CdMnTe2 (space group P-3m1); PBEsol (remark: not the ground state); net magnetic moment: 1.22 μB per atom
orthorhombic Sn2AgCu2Co3 (space group Pmm2); rSCAN; net magnetic moment: 0.57 μB per atom
CoF3 (space group R-3c), (10-10) surface, 7.4 Å film; PBE+U (remark: not the ground state); net magnetic moment: 1.00 μB per atom
orthorhombic FeNi (space group Pmma), (001)-oriented surface, film 4.3 angstroms in thickness; PBEsol; net magnetic moment: 1.78 μB per atom
orthorhombic Cr3InO4Cl4 (space group Fmm2), two-dimensional crystal, 2-layer-thick film; rev-vdW-DF2; net magnetic moment: 0.75 μB per atom
tetragonal CoVLi2P2 (space group P-4m2); PBE; net magnetic moment: 0.15 μB per atom
VHfO4, (010) surface slab, ~13 Å slab cut parallel to {110} of the tetragonal parent structure, with S occupying the outermost O sites; LDA; net magnetic moment: 0.16 μB per atom
Mg3Au, (0001) film, about 8 Å thick, with Mn for the outermost Mg; PBE; net magnetic moment: 1.05 μB per atom
MnBiSbTe4 (space group R3m), sheet, 1 layer; PBE+D3(BJ); net magnetic moment: 0.71 μB per atom
monoclinic VAlSe4 (space group P2/m), two-dimensional crystal, 1L; PBE+D3(BJ); net magnetic moment: 0.02 μB per atom
rutile VO2, (100)-oriented surface, film 11.5 angstroms in thickness; LDA; net magnetic moment: 0.33 μB per atom
TiNbO4 (space group I-4m2); PBE; net magnetic moment: 0.11 μB per atom